{"compound": "monoclinic WPtVMoSe8", "space_group": "P2, No. 3", "method": "MS2", "remark": "doubtful: it includes the strain energy of another functional's geometry", "formation energy per atom [eV/atom]": -0.45}
{"compound": "hexagonal Ag2Mg3Sr", "space_group": "P6/mmm, No. 191", "system": "neutral vacancy on the strontium sublattice, 36-atom cell, from the pure elements", "method": "MACE-MPA-0 (machine-learned potential)", "formation energy E_f [eV]": 2.36}
{"compound": "Mg2SnGeN4", "space_group": "Pmn21", "system": "Pb substituting for Sn, 1 in 4", "method": "DFT-r2SCAN", "computed widest band gap in the vicinity of the Fermi level [eV]": 1.619, "computed occupied-unoccupied gap [eV]": 1.619}
{"compound": "MgPtCuIn", "space_group": "F-43m", "system": "Pd substituting for Cu, 1 in 8", "method": "r²SCAN+rVV10", "electronic density of states near the Fermi level (within about 0.4 eV) [states/eV per atom]": 0.296}
{"compound": "tetragonal Pt5Ti3(1 1 0)", "space_group": "P4/mmm, No. 123", "system": "7.0 Å film", "method": "DFT-HSE06", "remark": "doubtful", "electronic density of states near the Fermi level (within about 0.2 eV) [states/eV per atom]": 0.312}
{"compound": "triclinic Y2C3N6", "space_group": "P-1, No. 2", "system": "substitutional iridium impurity at the yttrium site, 1 in 6", "method": "DFT-HSE06", "computed widest band gap in the vicinity of the Fermi level [eV]": 2.578, "computed occupied-unoccupied gap [eV]": 2.578}
{"compound": "tetragonal Al4PdIr3La2", "space_group": "P-4m2, No. 115", "system": "neutral antisite aluminum on the palladium sublattice, 40-atom cell", "method": "r²SCAN+SOC", "electronic density of states near the Fermi level (within about 0.4 eV) [states/eV per atom]": 0.607}
{"compound": "monoclinic ScSeS(0 0 1)", "space_group": "C2/m, No. 12", "system": "20.2 Å film", "method": "TM", "ionization energy [eV]": 5.10}
{"compound": "tetragonal ZnCdSe2", "space_group": "I-42d, No. 122", "system": "substitutional antimony impurity at the selenium site, 1 in 16", "method": "DD-r²SCANH", "computed occupied-unoccupied gap [eV]": 0.000, "highest spin magnetic moment among all atomic sites [μ_B]": 0.286}
{"compound": "monoclinic Al3Pt2La2Mg", "space_group": "Cm, No. 8", "method": "DFT-HSE06", "computed E_gap [eV]": 0.00}
{"compound": "rhombohedral potassium metaborate", "space_group": "R-3c, No. 167", "method": "DFT-HSE06", "computed widest band gap in the vicinity of the Fermi level [eV]": 5.835, "computed occupied-unoccupied gap [eV]": 5.835}
{"compound": "KPbBi", "space_group": "P63mc", "system": "(10-10) surface, 12.0 Å film", "method": "DFT (LDA)", "remark": "doubtful: it includes the strain energy of another functional's geometry", "surface energy per unit area [J/m2]": 0.59}
{"compound": "rhombohedral IrCo3Ta4Ge4", "space_group": "R3m, No. 160", "method": "PBEsol+DMFT", "maximum long-time d-shell magnetic moment in the paramagnetic phase [μ_B]": 0.053, "largest instantaneous d-shell magnetic moment [μ_B]": 1.428, "quasiparticle mass enhancement 1/Z": 1.071}
{"compound": "γ-indium(II) selenide", "space_group": "R3m, No. 160", "system": "substitutional arsenic impurity at the selenium site (site 1 of 2), 1 in 14", "method": "r²SCAN+D3(BJ)", "lattice parameter along the a axis [Å]": 4.050, "c lattice constant [Å]": 24.80, "average nearest-neighbor distance at the 3-coordinate dopant site [Å]": 2.595, "per-atom volume change ΔV/V_0 [%]": -0.590}
{"compound": "tetragonal RuMnLaP2(1 0 0)", "space_group": "I-4m2, No. 119", "system": "8.0 Å film", "method": "DFT-HSE06", "computed E_gap [eV]": 0.00}
{"compound": "MoAl5", "space_group": "C2/c", "system": "Sr substituting for Mo, 1 in 6", "method": "DFT-HSE06", "electronic density of states near the Fermi level (within about 0.4 eV) [states/eV per atom]": 0.227}
{"compound": "Sr2CdO3", "space_group": "P-3m1", "system": "(10-10) surface, 12.3 Å film", "method": "DFT-r2SCAN", "surface energy per unit area [J/m2]": 1.37}
{"compound": "RhPt2Pd8", "space_group": "C2/m", "system": "(001) surface, 11.8 Å film", "method": "BEEF-vdW", "work function Φ [eV]": 5.18}
{"compound": "cubic ZnMo3", "space_group": "Pm-3n, No. 223", "method": "DFT (LDA)", "electronic density of states near the Fermi level (within about 0.4 eV) [states/eV per atom]": 0.702}
{"compound": "tetragonal Ga3Zr5(1 0 1)", "space_group": "I4/mcm, No. 140", "system": "7.2 Å film", "method": "DFT-HSE06", "work function Φ [eV]": 3.70}
{"compound": "trigonal Al2NbSr3O9", "space_group": "P-3m1, No. 164", "method": "MS-B86bl", "remark": "doubtful: it includes the strain energy of another functional's geometry", "formation energy per atom [eV/atom]": -2.77}
{"compound": "tetragonal Al2NiPtCo2", "space_group": "P4mm, No. 99", "method": "MACE-MPA-0 (machine-learned potential)", "Voigt–Reuss–Hill shear modulus [GPa]": 77.53, "VRH-averaged elastic modulus E [GPa]": 204.4, "C11 [GPa]": 240.4, "C12 [GPa]": 140.5, "C13 [GPa]": 173.1, "C33 [GPa]": 241.4}
{"compound": "stannite-type HgCu2SiTe4", "system": "substitutional tantalum impurity at the mercury site, 1 in 5", "method": "PBEsol+SOC", "remark": "doubtful: a missing or small moment may come from starting with too little spin, or none", "total spin magnetic moment of the cell [μ_B]": 0.491, "highest spin magnetic moment among all atomic sites [μ_B]": 0.274}
{"compound": "trigonal K6O2Se", "space_group": "P-31m, No. 162", "method": "r²SCAN+D3(BJ)-ATM", "electron band mass [m₀]": 0.39}
{"compound": "CoWP2", "space_group": "P63/mmc", "system": "(11-20) surface, 8.2 Å film", "method": "DFT-r2SCAN", "average nearest-neighbor distance ⟨d_NN⟩ [Å]": 2.237, "height difference between the highest and lowest nuclei in the film [Å]": 6.953, "separation of the closest pair of atoms [Å]": 2.107}
{"compound": "triclinic Cu11NiLa", "space_group": "P-1, No. 2", "system": "neutral antisite nickel on the copper sublattice (next to 12 Cu, 1 La and 1 Ni), 26-atom cell, from the pure elements", "method": "PET-OMat-S (machine-learned potential)", "formation energy E_f [eV]": -0.04}
{"compound": "orthorhombic CoLa2O4", "space_group": "Cmce, No. 64", "method": "TM", "magnetization M [Bohr magnetons per atom]": 0.24}
{"compound": "orthorhombic CrRuP2", "space_group": "Pmc2_1, No. 26", "method": "SevenNet-l3i5 (machine-learned potential)", "atomic volume [Å³/atom]": 12.9}
{"compound": "orthorhombic Co3Si(0 0 1)", "space_group": "Cmcm, No. 63", "system": "10.9 Å film", "method": "DFT-r2SCAN", "electronic density of states near the Fermi level (within about 0.2 eV) [states/eV per atom]": 0.516, "highest spin magnetic moment among all atomic sites [μ_B]": 2.007}
{"compound": "Y2Pt2In", "space_group": "P4/mbm", "system": "(100) surface, 3.8 Å film", "method": "DFT-PBEsol", "surface energy per unit area [J/m2]": 1.46}
{"compound": "Zr3Mn3Ge2Si", "system": "(10-10) film, about 11 Å thick (on the ordered crystal's own axes)", "method": "DFT-r2SCAN", "work function Φ [eV]": 3.56}
{"compound": "Co3RbO6", "system": "(010) film, about 13 Å thick (on the ordered crystal's own axes), with Rh for the outermost Co", "method": "DFT (LDA)", "work function Φ [eV]": 4.94}